Calculated properties

When Zr5TeS3 (space group Cm, #8) is calculated with PBEsol, the density of states within about 0.2 eV of the Fermi level is 0.645 states/eV per atom.